Simulation summary

formula; space group; system; functional; remark; result
Au2Pd3Sn2; No. 12; Cd atom occupying an Au lattice site (CdAu), sublattice concentration 1/8; PET-OMat-S (machine-learned potential); -; substitution energy -0.13 eV
Zr2PdS4; No. 141; neutral S vacancy defect (VS), 28-atom supercell; PBEsol; doubtful: a reported test of magnetic order or of stability may not show what is said of it; largest shift of a host atom 1.868 Å